When WMo3S6Se2 (Pm) is calculated with r2SCAN+D3(BJ), the unit-cell edge length a is 5.542 Å, the unit-cell parameter b is 3.203 Å, the lattice parameter c is 12.55 Å, the crystal density is 6.125 g/cc, the nearest-neighbor distance averaged over all atoms is 2.419 Å and the cell angle beta (conventional cell) is 90.02 °.
When InNi2YLu (No. 38) ((100)-plane biaxial strain: +2%) is calculated with DFT (PBEsol), the unit-cell edge length a is 3.512 Å, the unit-cell parameter b is 3.899 Å, the lattice parameter c is 14.25 Å, the crystal density is 8.441 g/cc, the nearest-neighbor distance averaged over all atoms is 2.627 Å and the minimum first-shell coordination distance d_min of Lu is 2.743 Å.
We ran DFT (PBEsol) on Li2BiSbO6 (R3) (+0.8% biaxial strain in the (0001) plane) and found that its unit-cell edge length a is 5.395 Å, its lattice parameter c is 14.36 Å, its crystal density is 6.065 g/cc, its nearest-neighbor distance averaged over all atoms is 2.040 Å, its minimum first-shell coordination distance d_min of O is 1.996 Å and its longest O bond length in the first coordination shell is 2.378 Å.
We ran rev-vdW-DF2 on ordered W0.75Mo0.25Se2 (No. 25) (+1.6% axial strain in the [100] direction) and found that its unit-cell edge length a is 3.355 Å, its unit-cell parameter b is 13.04 Å, its lattice parameter c is 5.703 Å, its crystal density is 8.517 g/cc, its nearest-neighbor distance averaged over all atoms is 2.540 Å and its minimum first-shell coordination distance d_min of Mo is 2.541 Å.
We ran DFT (PBE) on Fe4ZnCaO8 (No. 160) and found that its unit-cell edge length a is 5.945 Å, its lattice parameter c is 15.48 Å, its crystal density is 4.802 g/cc and its nearest-neighbor distance averaged over all atoms is 1.971 Å.
When ScGa2PO7 (Cm) (+0.75% uniaxial strain along [010]) is calculated with DFT-LDA, the unit-cell edge length a is 6.463 Å, the unit-cell parameter b is 7.701 Å, the lattice parameter c is 5.353 Å, the crystal density is 4.316 g/cc, the nearest-neighbor distance averaged over all atoms is 1.710 Å and the minimum first-shell coordination distance d_min of P is 1.521 Å.
We ran DFT (PBEsol) on Co7Rh3 (No. 156) ((0001)-plane biaxial strain: +2%) and found that its unit-cell edge length a is 2.615 Å, its lattice parameter c is 19.99 Å, its crystal density is 10.12 g/cc, its nearest-neighbor distance averaged over all atoms is 2.471 Å, its minimum first-shell coordination distance d_min of Rh is 2.541 Å and its longest Rh bond length in the first coordination shell is 2.697 Å.
We ran DFT (PBE) on AlPbLi2 (No. 123) (remark: doubtful) and found that its unit-cell edge length a is 4.751 Å and its lattice parameter c is 3.389 Å.
We ran DFT (PBEsol) on ordered Cd0.5Mg0.5Te (No. 156) ((0001)-plane biaxial strain: -1.6%) and found that its unit-cell edge length a is 4.502 Å, its lattice parameter c is 7.565 Å, its crystal density is 4.901 g/cc, its nearest-neighbor distance averaged over all atoms is 2.779 Å, its minimum first-shell coordination distance d_min of Mg is 2.766 Å and its longest Mg bond length in the first coordination shell is 2.792 Å.
When SnZnAg2S4 (No. 121) ((110)-plane biaxial strain: +1.5%) is calculated with DFT (PBEsol), the unit-cell edge length a is 5.475 Å, the lattice parameter c is 12.06 Å, the crystal density is 4.853 g/cc, the nearest-neighbor distance averaged over all atoms is 2.401 Å, the minimum first-shell coordination distance d_min of Zn is 2.344 Å and the longest Zn bond length in the first coordination shell is 2.365 Å. As measured, unstrained SnZnAg2S4 (pirquitasite, I-4) has a density of 4.822 g/cm³ (calculated from X-ray cell, X-ray diffraction). As measured, unstrained SnZnAg2S4 (pirquitasite, stannite type, I-42m) has a = 5.786, c = 10.829 Å.
We ran DFT (PBEsol) on purple plague (AuAl2) (Fm-3m) and found that its unit-cell edge length a is 6.001 Å, its crystal density is 7.711 g/cc and its nearest-neighbor distance averaged over all atoms is 2.599 Å. In the lab, it shows a = 6 Å (face-centred cubic) and a density of 7.5 g/cm³ (C1).
We ran DFT (PBEsol) on AuSbO2 (R-3m) (at 10 GPa) and found that its unit-cell edge length a is 3.418 Å, its lattice parameter c is 18.49 Å, its crystal density is 9.335 g/cc, its nearest-neighbor distance averaged over all atoms is 2.053 Å, its minimum first-shell coordination distance d_min of O is 1.984 Å and its longest O bond length in the first coordination shell is 1.984 Å.
We ran DFT (PBE) on PtCoFe6 (No. 123) (-2.4% axial strain in the [110] direction) and found that its unit-cell edge length a is 4.078 Å, its lattice parameter c is 5.889 Å, its crystal density is 9.991 g/cc, its nearest-neighbor distance averaged over all atoms is 2.493 Å, its minimum first-shell coordination distance d_min of Co is 2.470 Å and its longest Co bond length in the first coordination shell is 2.470 Å.
When ordered CuIn0.5Ga0.5O2 (No. 164) ((0001)-plane biaxial strain: +1.2%) is calculated with DFT (PBEsol), the unit-cell edge length a is 3.175 Å, the lattice parameter c is 11.47 Å, the crystal density is 6.229 g/cc, the nearest-neighbor distance averaged over all atoms is 1.901 Å, the minimum first-shell coordination distance d_min of In is 2.154 Å and the longest In bond length in the first coordination shell is 2.154 Å.
We ran DFT (PBEsol) on ordered In0.5Ga0.25Al0.25Sb (No. 156) ((0001)-plane biaxial strain: +1.2%) and found that its unit-cell edge length a is 4.517 Å, its lattice parameter c is 14.61 Å, its crystal density is 5.234 g/cc, its nearest-neighbor distance averaged over all atoms is 2.727 Å, its minimum first-shell coordination distance d_min of Ga is 2.664 Å and its longest Ga bond length in the first coordination shell is 2.725 Å.
When Al5C3N (No. 194) is calculated with DFT (PBEsol), the unit-cell edge length a is 3.332 Å, the lattice parameter c is 20.83 Å, the crystal density is 3.068 g/cc, the nearest-neighbor distance averaged over all atoms is 1.955 Å, the minimum first-shell coordination distance d_min of N is 1.924 Å and the longest N bond length in the first coordination shell is 2.003 Å. In experiments on Al5C3N (P63mc), the density is 3.039 g/cm³ (X-ray density, X-ray diffraction).
When ordered Zr0.5Ti0.5Si (No. 11) ((010)-plane biaxial strain: +1%) is calculated with DFT (PBE), the unit-cell edge length a is 5.235 Å, the unit-cell parameter b is 3.696 Å, the lattice parameter c is 6.879 Å, the crystal density is 4.874 g/cc, the nearest-neighbor distance averaged over all atoms is 2.556 Å and the minimum first-shell coordination distance d_min of Si is 2.430 Å.
When Li3AgH8N4 (No. 82) is calculated with DFT (PBEsol), the unit-cell edge length a is 4.875 Å, the lattice parameter c is 11.10 Å, the crystal density is 2.427 g/cc and the nearest-neighbor distance averaged over all atoms is 1.309 Å.
When ordered Hf0.5Zr0.5S2 (No. 164) (pressure: 4 GPa) is calculated with PBE+D3(BJ), the unit-cell edge length a is 3.555 Å, the lattice parameter c is 10.93 Å, the crystal density is 5.522 g/cc, the nearest-neighbor distance averaged over all atoms is 2.524 Å, the minimum first-shell coordination distance d_min of S is 2.517 Å and the longest S bond length in the first coordination shell is 2.531 Å.
When ordered Ga0.5Al0.5N (No. 123) ((001)-plane biaxial strain: -0.8%) is calculated with DFT (PBEsol), the unit-cell edge length a is 2.904 Å, the lattice parameter c is 4.173 Å, the crystal density is 5.886 g/cc, the nearest-neighbor distance averaged over all atoms is 2.053 Å, the minimum first-shell coordination distance d_min of N is 2.053 Å and the longest N bond length in the first coordination shell is 2.086 Å.
When Ni6MgP4 (No. 187) is calculated with DFT (PBE), the unit-cell edge length a is 6.657 Å and the lattice parameter c is 3.439 Å.
When Au5Co9Rb (No. 194) is calculated with DFT (PBE), the unit-cell edge length a is 7.325 Å and the lattice parameter c is 11.28 Å.
We ran DFT (PBE) on AlScAs2 (No. 156) (pressure: 4 GPa) and found that its unit-cell edge length a is 4.084 Å, its lattice parameter c is 6.832 Å, its crystal density is 3.732 g/cc and its nearest-neighbor distance averaged over all atoms is 2.477 Å.
We ran DFT (PBEsol) on rutile GeO2 (P42/mnm) (at 3 GPa) and found that its unit-cell edge length a is 4.402 Å, its lattice parameter c is 2.881 Å, its crystal density is 6.224 g/cc, its nearest-neighbor distance averaged over all atoms is 1.881 Å, its minimum first-shell coordination distance d_min of O is 1.881 Å and its longest O bond length in the first coordination shell is 1.904 Å. In experiments on GeO2 (rutile, P42/mnm) at ambient pressure, a = 4.403, c = 2.865 Å. In experiments on GeO2 (α, tetragonal, P42/mnm) at ambient pressure, the density is 6.239 g/cm³ (293 K).